DFT results

formula; space group; method; result
triclinic La3Re2O9 (lanthanum rhenium oxide); No. 2; r²SCAN; "effective mass of electrons at an angle of 3° to the crystallographic a axis 1.5 mₑ; me* at 11° from the (010) plane normal 9.2 mₑ; electron effective mass along a direction 3° from the reciprocal axis c* 25 mₑ"
β-TeI; -; r²SCAN+rVV10; bulk elastic modulus 15 GPa
antiferroelectric NaCN; Pmmn; r²SCAN; "m*_DOS (electrons) 8.5 mₑ; conduction-band effective DOS at 300 K 6.3e+20 per cm³; energy distance from the lowest conduction band to the next 0.00 eV; hole eff. mass 3.1 mₑ; DOS effective mass m*_DOS (holes) 5.2 mₑ; valence band effective density of states Nv at 300 K 3e+20 per cm³"
orthorhombic MoCr2B4 (molybdenum chromium boride); No. 71; r²SCAN; magnetic moment per atom 0.00 μ_B/atom
monoclinic La4GaTeSe2; No. 10; r²SCAN+rVV10; "L* 61; CIELAB a* 1; b* coordinate in CIELAB colour space 10; CIELAB chroma C* 10"
monoclinic InGaAl2S6 (indium gallium aluminum sulfide); No. 15; r²SCAN + SOC; "valence-band spin splitting 0.00 meV; VB spin-splitting coefficient α 0.00 eV Å; CB spin splitting 0.00 meV; conduction-band spin-splitting coefficient α 0.00 eV Å"
KTlTeCl6; P-31c; r²SCAN+rVV10; "normalized first moment of the occupied Te 5s projected density of states about the VBM -10.93 eV; number of 5p electrons per tellurium atom in filled states 2.6; number of 3p electrons per chlorine atom in filled states 5.5; normalized first moment of the occupied Cl 3p projected density of states about the VBM -2.38 eV"
triclinic La4Zr3O12 (lanthanum zirconium oxide); No. 2; r²SCAN; "number of 2p electrons per oxygen atom in filled states 4.8; normalized first moment of the occupied O 2p projected density of states about the VBM -1.59 eV"